{"compound": "MgB2SiO6", "space_group": "R-3, no. 148", "method": "r2SCAN meta-GGA", "volume [Å^3/atom]": 8.2}
{"compound": "AlInSbBi", "space_group": "Pmm2", "method": "r2SCAN meta-GGA", "volume [Å^3/atom]": 33.7}
{"compound": "ZnSrP", "space_group": "C2/m, no. 12", "method": "PBEsol+D3(BJ)", "volume [Å^3/atom]": 22.0}
{"compound": "HfFr2F6", "space_group": "P-3m1, no. 164", "method": "DFT (PBEsol)", "static relative permittivity": 9.1}